Calculated properties

Formula & Space group & System & experiment & Theory & Remark & Result \\
\hline
La2Zn7Ga & P-4m2 & neutral Va(La) center, 30-site supercell & - & rev-vdW-DF2 & - & density of electronic states g(E) within roughly 0.4 eV on either side of the Fermi level 0.534 states/eV per atom \\
Zr2MoSi2 & P4/mbm & neutral Va(Si) center, 30-atom cell, μi = μi(pure element) & - & MS-PBEl & doubtful: it includes the strain energy of another functional's geometry & formation energy E_f 3.42 eV \\
Mg2ZnO3 & Cmmm & neutral Va(Mg) center (site 3 of 3), 48-atom cell, μi = μi(pure element) & - & MACE-MPA-0 (machine-learned potential) & - & formation energy E_f 5.02 eV \\
Li2TlAsS4 & I-42m & - & - & PBEsol & - & atomic volume 21.7 A^3/atom \\
TaWN2 & Cmc21 & (110) surface, 12.2 Å film & - & r2SCAN & - & workfunction 3.87 eV \\
iron(II) niobate & C2/m & - & FeNb2O6 (Pbcn): ordered moment 3.87 μB (for Fe, 4.2 K) & r2SCAN & - & maximum local spin moment 3.464 μB \\
ZrTiSnS6 & P3m1 & neutral H(i) center, 36-site supercell & - & LDA & doubtful: the moment doesn't fit the electron count, so bands are partly filled on this k-mesh & calculated energy gap between occupied and unoccupied states 0.000 eV \\
Zr2InAl & P4/mmm & (110) facet, d_slab = 8.6 Å & - & PBEsol & - & workfunction 3.88 eV \\